wurtzite ZnO (space group P63mc), S on O's site next to a vacancy of Zn, charge +1, spin 1/2, about C1 symmetry, nucleus: Zn with 3 O at 1.92 to 1.93 Å and 1 S at 2.69 Å, 2.69 Å from the atom with the most spin
functional: DD-PBE0 on HSE06 geometries
quadrupole coupling eQVzz/h of ⁶⁷Zn: 45.6 MHz
net spin on the atom (in its Voronoi cell): 0.060 electrons